| Compound | System | Functional | Remark | Result |
|---|---|---|---|---|
| atomic O adsorbed on Ru(0001) precovered with 1.3 dmpd per nm² | 1.59 nm² cell, dmpd: 2,4-dimethylpentadienyl | optB88-vdW//rev-vdW-DF2 | the same calculation in rev-vdW-DF2 missed its lab check on clean surfaces | formation energy (against H2O(g) and H2(g)) -0.63 eV |
| atomic Al adsorbed on Mo(111) | - | r²SCAN+rVV10//rev-vdW-DF2 | the same calculation in rev-vdW-DF2 missed its lab check | formation energy (against Al(s)) -1.51 eV |